Simulation summary

DFT-PBEsol run on BaSr2Ti3O9 (space group P-3m1), (0001) in-plane biaxial strain of +2.25%, no out-of-plane cell relaxation finished: wavenumber of the lowest-lying optical phonon at the Brillouin zone centre (negative if imaginary) = -201.8 cm^-1, relative permittivity εr (electronic contribution, averaged over directions) = 6.601, directionally averaged long-wavelength refractive index = 2.569
PET-OMat-S (machine-learned potential) run on ScNbGa2 (space group P4/mmm) finished: wavenumber of the lowest-lying optical phonon at the Brillouin zone centre (negative if imaginary) = 116.9 cm^-1
CHGNet 0.3.0 (machine-learned potential) run on Ga2SeS, 2D sheet finished: wavenumber of the lowest-lying optical phonon at the Brillouin zone centre (negative if imaginary) = 10.61 cm^-1
DFT-PBE run on GeSb2SeTe3 (space group Imm2) finished: wavenumber of the lowest-lying optical phonon at the Brillouin zone centre (negative if imaginary) = -101.5 cm^-1